* TaRh3Zn2 [P4/mmm]: r2SCAN meta-GGA first-neighbor distance r(Rh–Zn) 2.60 Å, first-neighbor distance r(Ta–Rh) 2.66 Å
* KUPuBr6 [P-31c]: r²SCAN+U absolute value of the nuclear quadrupole coupling constant of bromine 57.3 MHz, highest NQR transition frequency for Br 29.1 MHz